Simulation summary

According to GGA-PBEsol, the WC-type NNb(11-20) surface in P-6m2, hexagonal (4.4 Å film) has a surface energy per unit area of 3.2 J m-2. At the GGA-PBEsol level, the CIrS<sub>4</sub>(010) surface in P2<sub>1</sub>/c, monoclinic (5.7 Å film) shows a surface energy per unit area of 0.6 J m-2. According to GGA-PBEsol, the PSnSr(100) surface in P4/nmm, tetragonal (6.5 Å film) has a surface energy per unit area of 0.7 J m-2. According to GGA-PBE, the Al<sub>4</sub>Ti(110) surface in C2/m, monoclinic (9.0 Å film) has a surface energy per unit area of 1.3 J m-2. At the GGA-PBEsol level, the ClHLi<sub>2</sub>(11-20) surface in R-3m, rhombohedral (8.3 Å film) shows a surface energy per unit area of 0.4 J m-2. According to GGA-PBEsol, the CoGeNiSi(010) surface in Pmc2<sub>1</sub>, orthorhombic (17.7 Å film) (remark: doubtful: it includes the strain energy of another functional's geometry) has a surface energy per unit area of 2.2 J m-2. At the MS2 level, the NbP(110) surface in I4<sub>1</sub>md, tetragonal (7.1 Å film) (remark: doubtful: it includes the strain energy of another functional's geometry) shows a surface energy per unit area of 2.4 J m-2. According to MEAM (force field), the beta-MnNi(110) surface (10.1 Å film) has a surface energy per unit area of 1.2 J m-2. According to PET-MAD-S 1.6 (machine-learned potential), the AgCuNiSn(110) surface in F-43m, cubic (6.6 Å film) has a surface energy per unit area of 1.1 J m-2. According to BLYP, the ordered PdSi<sub>0.5</sub>Ge<sub>0.5</sub>(010) surface in Pmc2<sub>1</sub>, orthorhombic (18.5 Å film) (remark: doubtful: it includes the strain energy of another functional's geometry) has a surface energy per unit area of 0.9 J m-2. According to PBE+D4, the BGaNP(11-20) surface in R3m, rhombohedral (6.4 Å film) (remark: doubtful: it includes the strain energy of another functional's geometry) has a surface energy per unit area of 1.6 J m-2. At the PW91 level, the β-tin-type InSb(100) surface in I-4m2, tetragonal (8.7 Å film) shows a surface energy per unit area of 0.3 J m-2. At the GGA-PBE level, the Ru<sub>2</sub>TaV(110) surface in P4/mmm, tetragonal (4.1 Å film) (remark: doubtful: it includes the strain energy of another functional's geometry) shows a surface energy per unit area of 2.5 J m-2. At the GGA-PBEsol level, the Mg<sub>2</sub>O<sub>3</sub>Zn(010) surface in Immm, orthorhombic (6.3 Å film) shows a surface energy per unit area of 0.9 J m-2. At the PET-OMat-S (machine-learned potential) level, the AuGaLi<sub>2</sub>(110) surface in F-43m, cubic (8.7 Å film) shows a surface energy per unit area of 0.8 J m-2. According to MACE-MPA-0 (machine-learned potential), the CGe<sub>3</sub>(11-20) surface in P-6m2, hexagonal (3.6 Å film) has a surface energy per unit area of 0.2 J m-2. According to GGA-PBEsol, the (11-20) surface of BaCa2S3 in P-3m1 (6.2 Å film) has a surface energy per unit area of 0.9 J m-2. According to GGA-PBE, the CRuS(100) surface in Pmn2<sub>1</sub>, orthorhombic (7.1 Å film) has a surface energy per unit area of 0.8 J m-2. At the DFT-LDA level, the ordered Sr<sub>0.6</sub>Ca<sub>0.4</sub>O(010) surface in C2/m, monoclinic (5.2 Å film) shows a surface energy per unit area of 1.6 J m-2. According to DFT-LDA, the (010) surface of WMo in Cmmm (9.0 Å film) (remark: doubtful: it includes the strain energy of another functional's geometry) has a surface energy per unit area of 3.6 J m-2. At the PET-OMat-S (machine-learned potential) level, the ordered Ta<sub>0.4</sub>Nb<sub>0.6</sub>N(100) surface in C2, monoclinic (15.5 Å film) shows a surface energy per unit area of 2.7 J m-2. According to GGA-PBE, the w-BN(11-20) surface in P6<sub>3</sub>mc, hexagonal (5.1 Å film) has a surface energy per unit area of 2.1 J m-2. At the SevenNet-l3i5 (machine-learned potential) level, the (010) surface of WMoSi4 in Cmmm (3.9 Å film) shows a surface energy per unit area of 1.2 J m-2. At the PBE+D3 level, the CsCl-type AgLi(110) surface in Pm-3m, cubic (8.8 Å film) (remark: doubtful: it includes the strain energy of another functional's geometry) shows a surface energy per unit area of 1.1 J m-2. At the r²SCAN level, the CoMn<sub>2</sub>Pd(110) surface in P4/mmm, tetragonal (4.1 Å film) (remark: doubtful: it includes the strain energy of another functional's geometry) shows a surface energy per unit area of 2.0 J m-2. According to r²SCAN, the (100) surface of RuRh in C2 (5.7 Å film) (remark: doubtful: it includes the strain energy of another functional's geometry) has a surface energy per unit area of 2.9 J m-2. At the GGA-PBEsol level, the (10-10) surface of wurtzite CdSe in P63mc (3.7 Å film) shows a surface energy per unit area of 0.3 J m-2. According to GGA-PBE, the D03 TaW<sub>3</sub>(110) surface (6.7 Å film) has a surface energy per unit area of 3.3 J m-2. At the r²SCAN level, the N<sub>2</sub>TaW(11-20) surface in P-6m2, hexagonal (8.7 Å film) shows a surface energy per unit area of 2.2 J m-2. According to DFT-LDA, the (10-11) surface of Mo2N in R-3m (9.8 Å film) has a surface energy per unit area of 2.8 J m-2. According to r²SCAN, the Mg<sub>2</sub>Pb(110) surface in Fm-3m, cubic (4.9 Å film) (remark: doubtful: it includes the strain energy of another functional's geometry) has a surface energy per unit area of 0.6 J m-2. At the GGA-PBE level, the chalcopyrite AgInSe<sub>2</sub>(110) surface (4.4 Å film) shows a surface energy per unit area of 0.2 J m-2.